Task: estimate the DFT-HSE06 result for Hf1 N2 W2 in Immm (remark: without LO-TO splitting).
Answer: top zone-centre optical mode 615 cm⁻¹

Q: What does HSE03 give for GeSi7C2 in R3m (-3% biaxial strain in the (0001) plane)?
A: The cell volume per atom is 15.6 Å3/atom.

Task: estimate the DFT-r2SCAN result for ordered Ca0.25Sr0.75S in P4/mmm.
Answer: calculated minimum vertical band gap 2.883 eV

Q: What does DFT-HSE06 give for TiNH in F-43m?
A: The calculated energy gap is 1.27 eV.

Task: estimate the DFT-HSE06 result for Cu2 La2 Sn1 in Cmmm.
Answer: wavenumber of the lowest-lying optical phonon at the Brillouin zone centre (negative if imaginary) 65.03 cm⁻¹

Q: What does DFT-PBEsol give for Co8 Sn1 in I4/mmm?
A: The magnetic moment per atom is 1.25 μB/atom.

Q: What does PBE0-1/3 give for Al2PAs in P-4m2 (at 4 GPa)?
A: The calculated energy gap is 2.96 eV.

Q: What does PET-OMat-S (machine-learned potential) give for CsRbCa2As2 in P4mm?
A: The cell volume per atom is 37.0 Å3/atom.